First-principles data

According to GAM, a (11-20)-oriented CMo2N2Ta surface (P-6m2, hexagonal) (8.7 Å thick film) (remark: doubtful: it includes the strain energy of another functional's geometry) has a surface formation energy of 2.52 J/m2.
According to PET-OMat-S (machine-learned potential), a (10-10)-oriented Hf2N3Sc surface (P-3m1, trigonal) (11.0 Å thick film) has a surface formation energy of 2.70 J/m2.
At the MS-PBEl level, a (100)-oriented Ag2GeO3 surface (Cmc21, orthorhombic) (9.7 Å thick film) (remark: doubtful: it includes the strain energy of another functional's geometry) shows a surface formation energy of 0.10 J/m2.
According to HSE12, a (010)-oriented ordered GaP0.5As0.5 surface (P21/m, monoclinic) (9.8 Å thick film) (remark: doubtful: it includes the strain energy of another functional's geometry) has a surface formation energy of 0.83 J/m2.
According to MACE-MPA-0 (machine-learned potential), a (110)-oriented Ga2SSi surface (I-42d, tetragonal) (7.8 Å thick film) has a surface formation energy of 0.57 J/m2.
At the r²SCAN-L level, a (110)-oriented HLiPd surface (P4/mmm, tetragonal) (15.6 Å thick film) (remark: doubtful: it includes the strain energy of another functional's geometry) shows a surface formation energy of 0.92 J/m2.
At the LDA level, the (101) surface of Hf4MoPd (P4/mmm) (9.4 Å film) (remark: doubtful: it includes the strain energy of another functional's geometry) shows a surface formation energy of 2.38 J/m2.
According to HSE06, a (110)-oriented Al3NiRu2 surface (P4/mmm, tetragonal) (6.3 Å thick film) (remark: doubtful: it includes the strain energy of another functional's geometry) has a surface formation energy of 2.28 J/m2.